{"compound": "RuNbSr2O6", "space_group": "P4/mcc", "method": "PBEsol", "largest local magnetic moment (spin contribution) [μ_B]": 0.466, "total-energy difference E − E(ordered I4/m) [meV per atom]": 17.26}
{"compound": "V2KO5", "space_group": "Pmmn", "method": "r2SCAN", "largest local magnetic moment (spin contribution) [μ_B]": 0.610}
{"compound": "Cs3CoBr5", "space_group": "I4/mcm", "method": "TPSS", "largest local magnetic moment (spin contribution) [μ_B]": 2.427}
{"compound": "Pb2Ga3Mn5", "space_group": "Cmcm", "method": "PBE", "largest local magnetic moment (spin contribution) [μ_B]": 2.960}